At the DFT-r2SCAN level, Hf₄Pd₁₅Au (space group P4/mmm, #123) shows a volume of 15.8 Å³ per atom.